BiInS3 (P21/m) by PET-OMAD-S (machine-learned potential) → formation energy per atom -0.49 eV atom⁻¹
Al2Ga2SbAs3 (Pmm2, no. 25) by MACE-MPA-0+D3(BJ) (machine-learned potential) → mean atomic volume 24.1 A^3/atom
La3YS6 (P3m1, no. 156) by vdW-DF3-opt2 → formation energy per atom -2.28 eV atom⁻¹
Y4NiCu3 (P4/mmm, no. 123), on the lattice of Sc4NiCu3 by WC+SOC → calculated band gap 0.00 eV